| Formula | Functional | Remark | Result |
|---|---|---|---|
| the reaction SiI3OCH(CH3)2* → SiI2OCH(CH3)2* + I* on Si-terminated C54-TiSi2(111) | harmonic transition-state theory on rev-vdW-DF2 | this method missed its lab check on barriers | log10 of the forward rate constant in s⁻¹ at 200 °C 10.3; log10 of the forward rate constant in s⁻¹ at 300 °C 10.7; log10 of the forward rate constant in s⁻¹ at 400 °C 11.0; lg(k_rev/s⁻¹) at 300 °C, site-normalised, unit coverages -0.3; log10 of the reaction probability per incident gas molecule at 300 °C -0.7 |
| formation of cyclo[C(CH2CH3)(SiI)CHCHCHCH]* and I* from cyclo[C(CH2CH3)(SiI2)CHCHCHCH]* on the NiSi(111) facet with Ni/Si termination | harmonic transition-state theory on rev-vdW-DF2 | this method missed its lab check on barriers | log10 of the forward rate constant in s⁻¹ at 200 °C 12.0; log10 of the forward rate constant in s⁻¹ at 300 °C 12.4; log10 of the forward rate constant in s⁻¹ at 400 °C 12.6; lg(k_rev/s⁻¹) at 300 °C, site-normalised, unit coverages 7.7 |
| elementary step *MoOCl4 + *AlH3 → *AlH3Cl + *MoOCl3 on the Mo(110) surface | harmonic transition-state theory on optB88-vdW//rev-vdW-DF2 | the same calculation in rev-vdW-DF2 missed its lab check on barriers; the barrier may be far too high, as the path may not begin at the reactant's lowest pose; only an estimate, as no saddle converged | base-10 logarithm of the per-site forward rate constant in s⁻¹ at 200 °C and unit coverages 4.7; base-10 logarithm of the per-site forward rate constant in s⁻¹ at 300 °C and unit coverages 5.9; base-10 logarithm of the per-site forward rate constant in s⁻¹ at 400 °C and unit coverages 6.8 |
| CH2CHCHC* → CHCHCHC* + H* on the Al-terminated RuAl(100) surface | harmonic transition-state theory on r2SCAN+rVV10//rev-vdW-DF2 | the same calculation in rev-vdW-DF2 missed its lab check on barriers | log10 of the forward rate constant in s⁻¹ at 200 °C 2.6; log10 of the forward rate constant in s⁻¹ at 300 °C 4.5; log10 of the forward rate constant in s⁻¹ at 400 °C 5.9; lg(k_rev/s⁻¹) at 300 °C, site-normalised, unit coverages 8.6 |